DFT-r2SCAN gives P bound to the N vacancy in tantalum nitride (TaN) (P$\bar{6}$2m) (5 Ta and 2 N around the phosphorus atom) a d$_{min}$(P-Ta) of 2.24 Å, a d$_{min}$(P-N) of 2.82 Å and a d(P–V_N) with the vacancy at the nearest ideal N site of 0.12 Å.